DFT results

compound, space group, functional, remark, mean distance from Ni to its 4 nearest neighbours [Å]
nickel(II) pyrovanadate (Ni2V2O7), #15, r2SCAN, not the ground state, 1.971